Simulation summary

Task: estimate the DFT (PBE) result for rhombohedral Ti₂AlB₆ (R-3m, rhombohedral).
Answer: theoretical band gap 0.00 eV

Q: What does DFT (r2SCAN) give for monoclinic La₂LuNiO₆ (P2₁/c, monoclinic) (remark: the magnetic order is undecided)?
A: The largest atomic moment is 0.87 μB, the magnetisation is 0.00 T and the lead of parallel spins over the best other order is -1 meV per magnetic atom.

Q: What does DFT (PBE) give for rhombohedral Li₃InF₆ (R3, rhombohedral)?
A: The magnetic moment is 0.00 μB/atom.

Task: estimate the HSE06+D3 result for monoclinic NbS₂I₂ (C2/m, monoclinic).
Answer: formation energy -0.75 eV/atom

Task: estimate the DFT (r2SCAN) result for orthorhombic Cu₂NiO₃ (Cccm, orthorhombic).
Answer: volume 10.4 Å³/atom

Q: What does r2SCAN+U give for tetragonal AgNiFeF₆ (P4₂nm, tetragonal)?
A: The density is 4.81 g/cm³ and the energy above competing phases is 53 meV/atom.

Q: What does r2SCAN+rVV10 give for orthorhombic CuF₄ (Fdd2, orthorhombic)?
A: The formation energy is -1.21 eV/atom.

Q: What does PET-OMat, harmonic (on a structure that the potential relaxed and DFT didn't) give for cubic Ba₂CrTaO₆ (Fm-3m, cubic)?
A: The lowest optical phonon at Γ (negative if imaginary) by a learned potential is 123 cm⁻¹, the highest phonon at Γ without the LO shift by a learned potential is 763 cm⁻¹, the lowest phonon among the waves that double the cell (negative if imaginary) by a learned potential is 85 cm⁻¹, the most imaginary phonon (negative, or 0 if there is none) by a learned potential is 0 cm⁻¹, the top of the phonon spectrum by a learned potential is 773 cm⁻¹ and the mean phonon frequency by a learned potential is 305 cm⁻¹.

Q: What does r2SCAN+U give for rhombohedral Na₂LiNi₃O₈ (R-3m, rhombohedral)?
A: The volume is 10.5 Å³/atom.

Q: What does r2SCAN+rVV10 give for rhombohedral Ti₃AsTe₂ (R-3m, rhombohedral)?
A: The formation energy is -0.89 eV/atom.

Q: What does DFT (PBE) give for orthorhombic Lu₂AlO₄Br (Cmcm, orthorhombic)?
A: The magnetic moment is 0.00 μB/atom.

Task: estimate the DFT (r2SCAN) result for LiScTiO4 (Pmc21).
Answer: formation energy -3.28 eV/atom